{"formula": "rearranged, fluorinated (-111) surface of monoclinic ZrO2 with fluorine on it, after adsorbing 4.5 molecules of HF per square nanometer", "case": "reaction HF(g) → HF(surface, split or whole), surface unit cell of 1.33 nm²", "xc": "r2SCAN+rVV10", "remark": "not checked against measurements; a rebuilt layer, which a real surface needn't reach", "average ΔE of reaction over the coverage range from zero to the present coverage [eV]": -1.07, "ΔEr averaged over the coverage interval starting at 3.0 nm⁻² and ending at this coverage [eV]": -1.26}
{"formula": "reaction [WO2F2(H2O)2] + HF ⇌ [WOF3(OH)(H2O)] + H2O in aqueous solution", "xc": "r2SCAN-D4/SMD//B3LYP-D4 with 12 explicit outer waters", "remark": "not checked against measurements, and ωB97M-V/SMD's mean absolute error on binding constants is 1.8 log units", "log_10 K (25 °C)": -0.5}
{"formula": "diamond cubic Si", "sg": "Fd-3m", "case": "B on Si's site next to interstitial Mn, charge +1, spin 5/2, about C3v symmetry, nucleus: Si with 4 Si at 2.35 to 2.47 Å and 1 Mn at 2.48 Å, 2.48 Å from the atom with the most spin, mean of 3 alike", "xc": "DD-PBE0 on HSE06 geometries", "N↑ − N↓ in the atom's Voronoi cell [electrons]": 0.092}
{"formula": "gas-phase DEA reaction MoH2Cl2 + e⁻ → MoHCl2⁻ + H", "xc": "ωB97M-V//ωB97X-D3(BJ)", "remark": "not checked against measurements", "thermodynamic energy threshold E_thr at 0 K [eV]": 0.01}
{"formula": "Cl occupying the oxygen site in amorphous 1:1:2 In-Ga-Zn oxide", "case": "site average", "xc": "DD-PBE0", "remark": "a learned potential made the glass; not checked against measurements; some of its traps are shallow in r2SCAN, and may ionise in a larger cell", "(1+/1−) thermodynamic transition level below the conduction band edge [eV]": -0.42}
{"formula": "Td-tungsten ditelluride", "case": "structure optimized with r2SCAN, axes chosen so that c > b > a", "xc": "r2SCAN+SOC + Boltzmann transport with a constant relaxation time", "remark": "the same calculation in r2SCAN missed its lab check on Hall coefficients for a constant mean free path; without dispersion, so weakly bound layers or chains may lie too far apart; its Fermi surface is small, so slight doping could change this greatly; so anisotropic that a polycrystal's value can lie far from the mean", "low-field Hall coefficient R0 for H ∥ a at T = 295 K [×10⁻¹⁰ m³/C]": -289, "normal Hall coefficient at 295 K (low field along b, negative for n-type conduction) [×10⁻¹⁰ m³/C]": -230, "ordinary part of the weak-field Hall coefficient at 295 K for H//c (RH < 0 if electron-like) [×10⁻¹⁰ m³/C]": -284, "295 K ordinary Hall coeff. (low field, avg. over directions, − for electrons, + for holes) [×10⁻¹⁰ m³/C]": -268}
{"formula": "gaseous Hf(iPr)Cl3", "case": "name: trichloro(isopropyl)hafnium", "xc": "ωB97X-D3(BJ)", "Hf partial atomic charge (Hirshfeld) [e]": 0.66, "Hirshfeld partial charge of the i-Pr group [e]": -0.10, "partial charge per Cl atom (Hirshfeld) [e]": -0.19}
{"formula": "cleavage of the Si–Si bond in the Si cluster model Si(OH)3-SiH2OH by aqueous HF2⁻", "case": "associative attack at 1 molar etchant, with 3 more water molecules included explicitly", "xc": "LC-ωPBE-D3(BJ)/SMD//B3LYP-D4", "remark": "this method missed its lab check", "overall free-energy barrier ΔG‡ (25 °C, largest climb from the reactants or any earlier minimum) [kJ/mol]": 85.8, "log10(k_Eyring/s⁻¹) per bond at 25 °C with 1 mol/L etchant": -2.2}
{"formula": "hexagonal lanthanum oxide", "sg": "P-3m1, no. 164", "case": "complex formed by a missing O atom and a missing O atom (v_O–v_O), charge +1, spin 1/2, on the O site with 6 La at a mean 2.73 Å and the O site with 4 La at a mean 2.39 Å, about Cs symmetry, nucleus: O with 6 La at 2.59 to 2.82 Å, 2.59 Å from the atom with the most spin", "xc": "PBEsol on HSE06 geometries", "¹⁷O isotropic hyperfine coupling constant [MHz]": -4.94, "b(¹⁷O) in A∥ = a + 2b [MHz]": -0.88, "¹⁷O quadrupole coupling constant [MHz]": 0.48, "N↑ − N↓ in the atom's Voronoi cell [electrons]": 0.007}
{"formula": "HfO2 in non-crystalline form", "case": "reaction Hf-O + HBr → Hf-Br + H-O of one molecule with one Hf-O bond, for one 2.21 Å Hf–O linkage taken as typical, its attacked Hf having 6 bonds to O and its outgoing O bridging 4 Hf at 92°, 97° and 121° to the linkage", "xc": "r2SCAN+rVV10", "remark": "this method missed its lab check on reaction energies; a learned potential made the glass; other bonds change too; the search is unsure in glasses with a metal; the molecule falls apart with no barrier; includes a lasting rearrangement of the glass", "reaction energy relative to the gas-phase molecule and the pristine glass (negative = exothermic) [eV]": 1.47}
{"formula": "cubic indium oxide", "case": "As in an interstitial position (As_i), charge state +3", "xc": "r2SCAN", "remark": "rough, as an atom is too loosely held to be harmonic", "As–O bond-stretching stiffness for each of the 3 O atoms closest to As [eV/Å²]": 14.1, "As–O stretching force constant for the 4th to 6th nearest O atoms [eV/Å²]": 0.1}
{"formula": "bare Ru(0001) surface", "case": "reaction [C2H3O2]* + TiCl4 → Cl* + [C2H3O2]TiCl3* at a full inhibitor layer of acetic acid (bound by AcOH → C2H3O2* + ½ H2; 7.6 per nm²), less one molecule per cell,, 1.57 nm² surface unit cell", "xc": "rev-vdW-DF2//r2SCAN+rVV10", "remark": "not checked against measurements; from a constrained structure, not a true saddle", "ΔETS (vs. separated reactants) [eV]": -0.09, "activation barrier from the adsorbed state [eV]": 0.50}
{"formula": "bare (110) face of RuAl", "case": "surface Al atom (bonded to 6 Ru and 2 Al, and to F of the adsorbate; level with the adsorbate-free surface's top heavy atom; one of 2 alike) beside reacted NF3 (split into N (on Al and Ru) and 3 × F (on Al and Ru)), 1.00 nm⁻² coverage", "xc": "PBEsol ΔSCF on r2SCAN+rVV10 geometries", "remark": "its lab check passed, but had no case like this; its calibration, in a metal, may not carry over; other products may be lower", "binding energy of the Al 2p3/2 photoemission line (zero at the Fermi level, calibrated using one measured line) [eV]": 72.29}
{"formula": "rutile titanium dioxide", "sg": "P42/mnm, no. 136", "case": "substitutional Cu impurity at the Ti site (Cu_Ti), charge -1, spin 1, about D2h symmetry, nucleus: Cu with 6 O at 1.99 Å, part of the defect and with the most spin", "xc": "HSE06", "remark": "transition-metal guests' couplings missed their lab check; the orbital term is left out, and may be large", "dipolar ⁶³Cu hyperfine coupling A_dip (A∥ = A_iso + 2A_dip) [MHz]": -19.0}
{"formula": "an isolated pair of neutral As and Te atoms", "case": "lowest electronic state found, relative to the separate atoms", "xc": "scalar-relativistic ωB97M-V", "remark": "not checked against measurements", "interaction energy at a separation of 0.3 Å [eV]": 10208.7, "interaction energy at a separation of 0.35 Å [eV]": 6917.0, "interaction energy at a separation of 0.45 Å [eV]": 3431.5, "interaction energy at a separation of 0.5 Å [eV]": 2476.4, "interaction energy at a separation of 0.6 Å [eV]": 1397.4, "interaction energy at a separation of 0.7 Å [eV]": 839.5}
{"formula": "Hf(CH3O)4 + AlH3 → HfH(CH3O)3 + AlH2(CH3O) ligand-exchange transition state in the gas phase", "case": "singlet channel, step 2 out of 2", "xc": "ωB97X-D3(BJ)", "distance between the Al and O atoms that become bonded in the reaction [Å]": 1.71, "aluminum-oxygen bond order from Mayer analysis for the bond that the reaction forms": 1.08}
{"formula": "single P dopant replacing a host atom 4.6 Å under the Nb(110) surface", "xc": "rev-vdW-DF2", "vertical offset of P above the highest atoms of the clean substrate [Å]": -4.60, "off-site displacement of P [Å]": 0.02, "shortest P–Nb distance [Å]": 2.80, "net Bader charge of P [e]": -1.23, "maximal displacement magnitude among host atoms [Å]": 0.10}
{"formula": "a-InGaO (In:Ga = 3:1)", "case": "In atom (bonded to 6 O at 2.10 to 2.34 Å), pristine structure from quench run 3", "xc": "LAK on r2SCAN geometries", "remark": "such values missed their lab check, which had only other elements; a learned potential made the glass", "QCC C_Q for In-115 [MHz]": -205}
{"formula": "atomic Br adlayer on Si-terminated Mo5Si3(110)", "case": "1.01 nm² surface supercell", "xc": "rev-vdW-DF2", "remark": "the surface itself rearranges", "work function at an adsorbate density of 9.9 nm⁻² [eV]": 5.19, "mean net charge per adsorbate from Bader analysis, coverage 9.9 per nm² [e]": -0.49}
{"formula": "the reaction SiClI2* → SiClI* + I* on Si-terminated IrSi(011) (axes b < a < c)", "xc": "RPBE//rev-vdW-DF2", "remark": "not checked against measurements", "ΔE of reaction with adsorbates at infinite separation [eV]": -0.78}
{"formula": "dissociation step *Ni(CO)4 → *Ni(CO)3 + *CO on the (111) facet of NiSi terminated by both Ni and Si", "xc": "r2SCAN+rVV10//rev-vdW-DF2", "remark": "this method puts whole depositions too far uphill", "ΔE of reaction with adsorbates at infinite separation [eV]": -0.64}
{"formula": "gas-phase reaction SiHMe3 + HF → SiMe3F + H2", "xc": "ωB97M-V//PBE0-D3(BJ)", "remark": "not checked against measurements; the barrier from the reactants' complex may be much higher", "one-step enthalpic barrier at 298 K, measured from the isolated reactants [kJ/mol]": 112.1, "Gibbs free energy of activation at 298 K and 1 bar (one step, relative to separated reactants) [kJ/mol]": 152, "Gibbs free energy of activation at 500 K and 1 bar (one step, relative to separated reactants) [kJ/mol]": 179, "Gibbs free energy of activation at 700 K and 1 bar (one step, relative to separated reactants) [kJ/mol]": 207}
{"formula": "the gas-phase reaction Al(CH3)2Cp → Al(CH3) + cyclo[CH(CH3)CHCHCHCH]", "xc": "transition-state theory on ωB97M(2)//PBE0-D3(BJ) with Lindemann falloff", "remark": "the same calculation in ωB97M-V missed its lab check on main-group rates", "log10 of the pressure-dependent rate constant in s⁻¹ at 300 °C and 100 Pa of N2": -16.6}
{"formula": "4-atom Au nucleus on a Cu(100) substrate", "case": "lowest-energy structure found, unreacted with the surface", "xc": "r2SCAN+rVV10", "remark": "this method missed its lab check; a larger cell may hold a lower, longer shape", "per-atom dissociation energy of the supported cluster into isolated adatoms [eV]": 0.11, "adatom detachment energy (one atom, final state an isolated adatom) [eV]": 0.07, "energy per metal atom referenced to the bulk phase of the metal [eV]": -0.07, "E_bind per atom, free-atom reference (positive = stable) [eV]": 3.89, "reaction energy for dissociation into adsorbed fragments of 2 and 2 atoms [eV]": 0.15}
{"formula": "atomic Na incorporated interstitially in a-C:H ([H] = 36 at.%)", "case": "total charge +1, sample mean over the set of cells", "xc": "HSE06 on r2SCAN geometries", "remark": "not checked against measurements; the glass is a bond-switching model", "activation barrier for moving 10 Å from the ground-state site [eV]": 0.86}
{"formula": "amorphous mixed oxide of indium, gallium and zinc in the atomic proportions 4:1:1", "case": "O atom (bonded to 2 In and 2 Zn; 3.53 Å from the defect) at interstitial H (charge +1; as a hydroxyl; nearest metals In at 2.3 Å, In at 2.6 Å, Zn at 2.6 Å, In at 2.6 Å and In at 2.8 Å)", "xc": "r2SCAN", "remark": "not checked against measurements; a learned potential made the glass; without the cell's charged background, about 0.2 eV higher per unit of positive charge; with the core hole its sign may differ", "O 1s binding energy shift without final-state effects, relative to the O average in the defect-free film [eV]": 0.54, "initial-state O 1s core-level binding energy shift relative to the same atom in the defect-free structure [eV]": 0.21}
{"formula": "amorphous mixed oxide of indium, gallium and zinc in the atomic proportions 2:1:3", "case": "Zn atom (bonded to 4 O at 1.96 to 2.01 Å), pristine structure from quench run 1", "xc": "r2SCAN with semicore states", "remark": "such values missed their lab check; a learned potential made the glass", "nuclear quadrupole coupling constant C_Q of ⁶⁷Zn [MHz]": -11.1}
{"formula": "NbZn16", "sg": "Cmcm, no. 63", "xc": "optB88-vdW//rev-vdW-DF2", "remark": "not checked against measurements", "E_f [eV atom⁻¹]": -0.03}
{"formula": "a-InGaZnO4 functionalized with OH at 6.9 groups/nm²", "case": "Cl atom (bonded to B; accepting 2 H bonds from O) of intact adsorbed BCl3, 0.86 nm⁻² coverage", "xc": "PBEsol ΔSCF on r2SCAN+rVV10 geometries", "remark": "not checked against measurements; one small patch, and a learned potential made the glass; the surface is metastable, as it has a lower form; a bond of the surface opens", "ΔBE(Cl 2p3/2) vs. Cl bonded to B in BCl3(g) [eV]": -2.82}
{"formula": "4H-silicon carbide", "sg": "P63mc, no. 186", "case": "complex formed by the C self-interstitial and N in an interstitial position (C_i–N_i), 4H polytype, charge 0, spin 1/2, about C1 symmetry, nucleus: C with 2 C at 1.43 to 1.50 Å and 1 Si at 1.72 Å, part of the defect and with the most spin", "xc": "r2SCAN on HSE06 geometries", "remark": "this charge is never the stable one; in a test radical the isotropic part was over 25% off the all-electron value", "¹³C isotropic hyperfine parameter a_iso [MHz]": 95.6, "dipolar ¹³C hyperfine coupling constant T (A∥ = a_iso + 2T) [MHz]": 53.4}
{"formula": "zinc-blende CdTe", "sg": "F-43m", "case": "Sn on Te's site", "xc": "HSE06", "remark": "a charge may not be stable; a further charge may be stable", "max. stable charge state q [e]": 4, "lowest stable charge state [e]": -2}
{"formula": "wurtzite-type Al0.67Sc0.33N with gallium substituted on 16.7% of the cation sites", "case": "(0001) layer biaxially strained by -3%, one quasi-random Al24Sc16Ga8N48 structure, one polar domain", "xc": "r2SCAN+rVV10", "remark": "not checked against measurements", "elastic stiffness C11 [GPa]": 332, "elastic stiffness C12 [GPa]": 170, "elastic stiffness C13 [GPa]": 139, "elastic stiffness C33 [GPa]": 300, "elastic stiffness C44 [GPa]": 74}